{"compound": "(100)-oriented intermetallic Fe4Co3Pd surface", "space_group": "I4/mmm, No. 139", "system": "7.7 Å film", "method": "DFT-PBEsol", "workfunction [eV]": 4.79}
{"compound": "intermetallic Ba2Cu4Zn5", "space_group": "C2/m, No. 12", "method": "DFT-r2SCAN", "enthalpy of formation [eV per atom]": -0.09}
{"compound": "(101)-oriented intermetallic Ta5Mo4Pt surface", "space_group": "P4/mmm, No. 123", "system": "6.3 Å film", "method": "DFT-r2SCAN", "mean nearest-neighbour (NN) spacing [angstrom]": 2.600, "film thickness measured between the outermost atomic centers [angstrom]": 5.340, "minimum interatomic distance [angstrom]": 2.528}
{"compound": "scandium iron silicide (ScFeSi)", "space_group": "I4/mmm, No. 139", "system": "(100) facet, 3.8 Å film", "method": "DFT-r2SCAN", "remark": "doubtful", "specific surface energy [J/m2]": 1.90}
{"compound": "intermetallic UNi4Zn", "space_group": "F-43m, No. 216", "system": "Li at the Zn position, 1 in 4", "method": "DFT-r2SCAN", "density of states N(E) averaged over approximately EF ± 0.4 eV [states/eV per atom]": 1.192}
{"compound": "chalcopyrite GeP2Zn", "space_group": "I-42d, No. 122", "system": "Pb at the Zn position, 1 in 8", "method": "DFT-HSE06", "energy of substitution [eV]": 3.23}
{"compound": "CCr2Sc2Si2", "space_group": "C2/m, No. 12", "method": "vdW-DF-cx", "density of states N(E) averaged over approximately EF ± 0.2 eV [states/eV per atom]": 0.377}
{"compound": "stannite-type Cu2HgSnTe4", "system": "Se at the Te position, 1 in 16", "method": "DFT-HSE06", "theoretical largest gap near EF [eV]": 0.415, "theoretical HOMO-LUMO gap [eV]": 0.415}
{"compound": "titanium platinum gallium antimonide (Ti2Pt2GaSb)", "space_group": "I-42d, No. 122", "system": "(110) facet, 8.6 Å film", "method": "DFT-r2SCAN", "workfunction [eV]": 4.22}
{"compound": "Ta2Nb2Ru", "space_group": "I4/mmm", "system": "(110) surface, 4.5 Å film", "method": "r2SCAN+rVV10", "specific surface energy [J/m2]": 2.87}
{"compound": "intermetallic Cs4KAu5", "space_group": "P4/mmm, No. 123", "method": "PET-MAD-S 1.6+D3(BJ) (machine-learned potential)", "minimum optical phonon frequency ω_min at the Γ point (imaginary modes negative) [cm^-1]": 19.67}
{"compound": "intermetallic Sc3Ni2In4", "space_group": "P-6, No. 174", "method": "DFT-PBEsol", "density of states N(E) averaged over approximately EF ± 0.4 eV [states/eV per atom]": 0.430}
{"compound": "barium iridium palladium oxide (BaIrPdO6)", "space_group": "P312, No. 149", "system": "neutral Ba self-interstitial, 27-atom cell, from the pure elements", "method": "r2SCAN+rVV10", "defect formation energy [eV]": -4.09}
{"compound": "(001)-oriented intermetallic Hf2Ta3 surface", "space_group": "C2/m, No. 12", "system": "11.6 Å film", "method": "DFT-HSE06", "workfunction [eV]": 3.34}
{"compound": "sphalerite TeZn", "system": "W at the Zn position, 1 in 16", "method": "PET-OMat-S (machine-learned potential)", "energy of substitution [eV]": 4.41}
{"compound": "La9ScSn2", "space_group": "P4/mmm", "system": "neutral La vacancy (site 4 of 4), 24-atom cell, from the pure elements", "method": "mBEEF", "remark": "doubtful: it includes the strain energy of another functional's geometry", "defect formation energy [eV]": 1.03}
{"compound": "(100)-oriented Na2O4RbSb surface", "space_group": "I-42m, No. 121", "system": "5.9 Å film", "method": "DFT-HSE06", "theoretical bandgap [eV]": 4.33}
{"compound": "(100)-oriented intermetallic Pt2ZnGa2 surface", "space_group": "P4/mbm, No. 127", "system": "10.4 Å film", "method": "vdW-DF-C09", "remark": "doubtful: it includes the strain energy of another functional's geometry", "specific surface energy [J/m2]": 1.98}
{"compound": "intermetallic V3W6Cr2", "space_group": "C2/m, No. 12", "method": "r2SCAN+rVV10", "remark": "doubtful: it includes the strain energy of another functional's geometry", "enthalpy of formation [eV per atom]": 0.01}
{"compound": "Cu3PSe4", "space_group": "Pmn21", "system": "Pb substituting for P, 1 in 4", "method": "r2SCAN+rVV10", "theoretical HOMO-LUMO gap [eV]": 0.000}
{"compound": "Bi2CoHf3ScZr2", "space_group": "Ama2, No. 40", "method": "DFT-r2SCAN", "density of states N(E) averaged over approximately EF ± 0.4 eV [states/eV per atom]": 0.814, "mixing energy relative to Hf4Zr2CoBi2 and Zr2Sc4CoBi2 in the Amm2 structure [meV per atom]": 22.17}
{"compound": "(001)-oriented H4N2Sr surface", "space_group": "I4_1/amd, No. 141", "system": "8.2 Å film", "method": "optPBE-vdW", "E_vac − E_CBM [eV]": 2.13}
{"compound": "Li4O8SeTe", "space_group": "P222_1, No. 17", "method": "MACE-MPA-0+D3(BJ) (machine-learned potential)", "B0 [GPa]": 83}
{"compound": "barium mercury antimonide (Ba2HgSb2)", "space_group": "Cmc2_1, No. 36", "system": "(100) facet, 9.7 Å film", "method": "DFT-PBEsol", "IP [eV]": 3.70}